DFT results

rev-vdW-DF2 predicts that W2N (ditungsten nitride) [I41/amd] has a cell volume per atom of 12.1 Å³ per atom.

r2SCAN+rVV10 gives Ag2 Be1 Si1 Te4 [I-4] a ΔHf of -0.17 eV per atom.